Within r2SCAN-L, a gold substitutional on palladium in rhombohedral Sc$_4$PdNi$_3$ (R$\bar{3}$m, #166) (1 in 4) (remark: doubtful: it includes the strain energy of another functional's geometry) is found to have a substitution energy of 0.27 eV.

A copper substitutional on calcium in rhombohedral Li$_2$CaMgCl$_6$ (R3, #146) (1 in 4) was studied in SevenNet-0 (machine-learned potential), where its substitution energy equals 5.81 eV.

Within AM05, a tellurium substitutional on sulfur (next to 3 Cd and 3 Pb) in trigonal Pb$_2$CdS$_3$ (P$\bar{3}$m1, #164) (1 in 27) (remark: doubtful: it includes the strain energy of another functional's geometry) is found to have a substitution energy of 0.59 eV.

A zirconium substitutional on tantalum in monoclinic TaMoAs$_4$ (Cm, #8) (1 in 6) was studied in PBEsol, where its substitution energy equals -0.92 eV.

Within PET-OMat-S (machine-learned potential), a cadmium substitutional on indium (10-fold site) in hexagonal BaRh$_2$In$_9$ (P6/mmm, #191) (1 in 18) is found to have a substitution energy of 0.00 eV.

Within PBEsol, In substituting for Mg in MgHg3S4 (P-43m) (1 in 4) is found to have a substitution energy of 1.80 eV.

Within MACE-MPA-0+D3(BJ) (machine-learned potential), a chromium substitutional on silicon in monoclinic SiS$_2$ (P2$_1$/c, #14) (1 in 12) is found to have a substitution energy of 1.12 eV.

Within r2SCAN, a bismuth substitutional on tellurium in cubic K$_3$TeH (Pm$\bar{3}$m, #221) (1 in 8) is found to have a substitution energy of 2.83 eV.

A gold substitutional on platinum in monoclinic Ca$_3$Pt$_6$PdB$_2$ (C2/m, #12) (1 in 18) was studied in r2SCAN+rVV10+SOC (remark: doubtful: it includes the strain energy of another functional's geometry), where its substitution energy equals 0.85 eV.

A rhodium substitutional on gold in A15 Nb$_3$Au (1 in 8) was studied in PET-MAD-S 1.6 (machine-learned potential), where its substitution energy equals -0.75 eV.

Within r2SCAN+rVV10, an antimony substitutional on sulfur (site 2 of 3) in monoclinic ordered GeS$_{0.375}$Se$_{0.625}$ (Pm, #6) (1 in 6) (remark: doubtful) is found to have a substitution energy of 1.52 eV.

Within LDA, Sb substituting for Sn in CaLaAuSn (F-43m) (1 in 8) (remark: doubtful: it includes the strain energy of another functional's geometry) is found to have a substitution energy of -0.69 eV.

A zirconium substitutional on titanium in gamma-CuTi-type TiAg (1 in 16) was studied in AM05 (remark: doubtful: it includes the strain energy of another functional's geometry), where its substitution energy equals 0.16 eV.

Within PET-OMAD-S (machine-learned potential), a cesium substitutional on rubidium in monoclinic RbKCuAs (P2$_1$/m, #11) (1 in 8) is found to have a substitution energy of -0.01 eV.

Within r2SCAN, a selenium substitutional on silicon in stishovite (SiO$_2$) (1 in 8) (remark: doubtful) is found to have a substitution energy of 9.68 eV.

A tungsten substitutional on vanadium in rhombohedral Hf$_2$Nb$_2$VC$_5$ (R3m, #160) (1 in 4) was studied in r2SCAN+SOC (remark: doubtful: it includes the strain energy of another functional's geometry), where its substitution energy equals 0.78 eV.

Within PET-OMAD-S (machine-learned potential), a tin substitutional on gallium in MAX-phase Ti$_2$GaN (1 in 8) is found to have a substitution energy of 0.25 eV.

An iron substitutional on ruthenium in trigonal LaRuSbO$_6$ (P312, #149) (1 in 6) was studied in vdW-DF2 (remark: doubtful: it includes the strain energy of another functional's geometry), where its substitution energy equals -0.67 eV.

Within PBEsol, a rubidium substitutional on barium in rhombohedral BaSrBiSbO$_6$ (R3, #146) (1 in 4) is found to have a substitution energy of 3.68 eV.

Within r2SCAN+rVV10, an aluminum substitutional on boron (3-fold site) in tetragonal YNiB$_4$ (I4/mmm, #139) (1 in 16) is found to have a substitution energy of 2.71 eV.

P substituting for N in Zr6CN (P-31c) (1 in 4) was studied in r2SCAN, where its substitution energy equals 1.58 eV.

Co substituting for Ru in RuRhNi2Al4 (P4/mmm) (1 in 4) was studied in r2SCAN, where its substitution energy equals 0.51 eV.

Ge substituting for Ga (next to 4 Sb) in In2Ga2PSb3 (Amm2) (1 in 8) was studied in HSE06, where its substitution energy equals 1.03 eV.

Within r2SCAN, a copper substitutional on platinum (site 2 of 2) in orthorhombic Pt$_3$Si (Pnma, #62) (1 in 24) is found to have a substitution energy of 0.43 eV.